Simulation summary

LDA predicts that a nanosheet of ordered HfS0.5Se1.5 (space group Pm) (2L) has an ionization energy of 5.86 eV.

revPBE predicts that ordered Hf0.5Zr0.5N(11-20) surface (space group P-6m2) (9.4 Å thick film) has a density of states within about 0.2 eV of the Fermi level of 0.500 states/eV per atom.

r²SCAN predicts that a neutral Ga-on-Al antisite (site 2 of 5) in GaAl5As6 (space group Cm) (36-atom cell, from the pure elements) (remark: doubtful) has a formation energy of 0.38 eV.

vdW-DF2 predicts that Janus PtSSe (remark: doubtful) has a density of states within about 0.4 eV of the Fermi level of 0.189 states/eV per atom.

PBE+D3(BJ) predicts that a sheet of TaMoSe4 (space group Cm) (1 layer) has a formation energy of -0.61 eV/atom.

LDA predicts that GeSi2N4(010) surface (space group P2_1/m) (4.5 Å thick film) has an electron affinity of 5.60 eV.

PBE predicts that the (010) surface of CoNiCu (space group Imm2) (5.4 Å film) has a mean distance to the nearest neighbour of 2.474 Å, a distance between the film's outermost nuclei of 3.620 Å and a shortest distance between two atoms of 2.455 Å.

r²SCAN predicts that GaYO3 (space group R3c) has a formation energy of -2.96 eV/atom.